HSE06 gives K2SnSe3 (C2/m) a calculated energy band gap of 2.46 eV.